{"compound": "MgAs₂", "space_group": "I4₁22", "method": "r2SCAN", "frequency of the highest phonon mode [cm^-1]": 317, "frequency of the highest longitudinal optical (LO) mode at the Γ point [cm^-1]": 317, "mean phonon frequency [cm^-1]": 180, "Debye characteristic temperature from the first moment of the phonon spectrum [K]": 345, "widest phononic band gap [cm^-1]": 0, "ZPE [meV atom⁻¹]": 33.4}
{"compound": "BaSi₂TeO₈", "space_group": "C2/m", "method": "r2SCAN", "remark": "has imaginary modes", "min. phonon freq. (imag. as negative) [cm^-1]": -38, "frequency of the highest phonon mode [cm^-1]": 1133, "frequency of the highest longitudinal optical (LO) mode at the Γ point [cm^-1]": 1133}